According to r2SCAN, Pt8Y in I4/mmm has an energy of formation of -0.44 eV/atom.

At the r2SCAN level, BeHf4O32Sr23 in Cmmm shows a density of 5.24 g/cm³, an energy above competing phases of 91 meV/atom and a cohesive energy of 5.80 eV/atom.

According to HSE06+D3, Cu3NbSe2Te2 in Cmm2 has a calculated least direct gap of 2.09 eV, a calculated band gap with spin-orbit coupling of 1.48 eV, a density of 6.29 g/cm³ and an energy above competing phases of 44 meV/atom.

According to optB86b-vdW, tetradymite-type Sb2Te2Se in R-3m has a net moment of 0.00 μB/atom.